tetragonal BeAl4 (I4/m, no. 87), spin-orbit: if heavy; r2SCAN; phonon-limited resistivity at 300 K along the best direction in r2SCAN, with any correction for spin-orbit coupling 3.47 μΩ cm; ratio of the highest to the lowest resistivity by direction in r2SCAN, with any correction for spin-orbit coupling 1.04; phonon-limited resistivity at 77 K by Ziman's formula in r2SCAN, with any correction for spin-orbit coupling 0.29 μΩ cm; rise of the phonon-limited resistivity with temperature at 300 K in r2SCAN, with any correction for spin-orbit coupling 0.407 % per K; Drude lifetime of the electrons at 300 K in r2SCAN, with any correction for spin-orbit coupling 9.5 fs; plasma energy in r2SCAN, with any correction for spin-orbit coupling 12.04 eV